DFT results

| compound | space group | case | theory | remark | result | experiment |
|---|---|---|---|---|---|---|
| NbP (110) | I4₁md | 10.6 Å thick | revPBE | doubtful: it includes the strain energy of another functional's geometry | γ_surf 2.02 J/m² | - |
| SiGe3N4O2 | P1 | - | LDA | - | shear modulus (VRH average) 68.74 GPa; aggregate Young's modulus Y (VRH) 164.5 GPa; highest zone-center phonon frequency of the computed cell 999.4 cm-1; mixing energy relative to Si₂N₂O and Ge₂N₂O in the Cmc21 structure 1.114 meV per atom; Hill-averaged Poisson ratio 0.196; polycrystalline longitudinal sound velocity 6.542 km/s | - |
| CoFe | Imma | (001) surface, 16.1 Å film | MACE-MPA-0 (machine-learned potential) | - | γ_surf 2.29 J/m² | - |
| beta1-NiZn | P4/mmm | neutral Zn vacancy (VZn), 32-atom simulation cell, Zn-rich chemical potentials | PBEsol | - | energy of formation 2.20 eV | - |
| palladosilicide (Pd₂Si) | - | (101̄0) slab, 16.8 Å thick | PBE | doubtful: it includes the strain energy of another functional's geometry | γ_surf 1.44 J/m² | - |
| La₃Mg (111) | Pm3̄m | 11.6 Å thick | PBE | - | calculated band gap 0.00 eV | - |
| BaTaS₃ (101̄0) | P6₃/mmc | 5.9 Å thick | PBEsol | doubtful | DOS within ~0.2 eV of EF 0.338 states/eV per atom | - |
| VS2O8 | R3 | - | PBE | - | maximum local spin moment 1.034 μB | - |
| NaCl-type GaN (001) | - | 6.4 Å thick | HSE06 | - | calculated band gap 0.61 eV | bulk GaN (P63mc): band gap 3.45 eV (298 K, direct) |
| low quartz (SiO₂) | - | - | PBE | - | E_f -2.78 eV per atom | formation enthalpy -910.9 kJ/mol (low quartz (α-quartz), 298 K) |
| Zn2SSe | P63mc | (10-10) surface, 13.4 Å film | PET-OMat-S (machine-learned potential) | - | γ_surf 0.40 J/m² | - |
| TaNbN (100) | P4/nmm | 6.3 Å thick | PBE | - | DOS within ~0.2 eV of EF 0.791 states/eV per atom | - |
| MnCo₂Ni (110) | Pmm2 | 4.1 Å thick | MEAM (force field) | - | γ_surf 1.63 J/m² | - |
| Al3SbP2 | Cc | neutral P vacancy (site 2 of 2), 36-atom cell | PBE | doubtful: the moment doesn't fit the electron count, so bands are partly filled on this k-mesh | total spin magnetic moment of the cell 0.539 μB; maximum local spin moment 0.039 μB | - |
| Cd₂V₂O₇ | C2/m | - | PBEsol | - | avg. distance from Cd to its 6 NNs 2.296 Å | - |
| ordered InP₀.₂₅As₀.₅Sb₀.₂₅ | Amm2 | neutral Sb on the P site (SbP), 32-atom supercell, referenced to the pure elements | r2SCAN+SOC | doubtful: it includes the strain energy of another functional's geometry | energy of formation -0.02 eV | - |
| NaAlSSe | R3m | - | PBE | - | electron effective mass m* 0.38 m0 | - |
| HfZr₂N₃ (001) | I4/mmm | 20.6 Å thick | PBE | - | calculated band gap 0.00 eV | - |
| GeBi2Te4 | R-3m | sheet, 1 layer | r²SCAN | doubtful: it includes the strain energy of another functional's geometry | E_f -0.18 eV per atom | - |
| ordered GaTe₀.₂₅Se₀.₇₅ | P3m1 | neutral Se vacancy (VSe) (site 2 of 3), periodic cell with 32 atoms | rev-vdW-DF2 | doubtful | calculated max. energy gap near EF 0.261 eV | - |
| BaSrRuSnO₆ | I4̄ | - | SevenNet-0 (machine-learned potential) | - | mean atomic volume 13.8 Å³/atom | - |
| Ti₃Nb₂CN₄ | Cm | neutral Nb vacancy (VNb) (next to 2 C and 4 N), periodic cell with 30 atoms | r²SCAN | - | DOS within ~0.4 eV of EF 0.311 states/eV per atom | - |
| Pt5S4Se6 | P1 | neutral Pt vacancy (site 4 of 5), 30-atom cell | optB88-vdW | - | DOS within ~0.4 eV of EF 0.328 states/eV per atom | - |
| MgIn2Se4 | R-3m | sheet, 1 layer | r2SCAN+D4 | - | CBM depth below vacuum 4.33 eV | - |